Formula  Case  Theory  Remark  Result
tetragonal (P42/nmc) Hf0.5Zr0.5O2 with Sc on 12.5% of the cation sites and Ta on 12.5% of the cation sites  stress-free, one quasi-random Hf12Zr12Sc4Ta4O64 cell  LDA  not checked against measurements  shortest edge length of the pseudo-cubic unit cell 5.004 Å; intermediate pseudocubic lattice parameter 5.013 Å; longest pseudocubic lattice parameter 5.099 Å
clean W(110)  inhibitor layer of trichloro(propyl)silane (bound by Si(nPr)Cl3 → SiC3H7* + 3 Cl*), 1.48 nm² cell, 0.7 molecules per nm²  r2SCAN+rVV10  -  mean silicon-tungsten bond length to the surface 2.63 Å; mean Bader charge summed over the atoms of a molecule's largest adsorbed fragment -0.25 e; shift in the slab cell's dipole moment on inhibitor coverage, relative to the uninhibited surface (positive end towards vacuum counted as positive) 0.46 e Å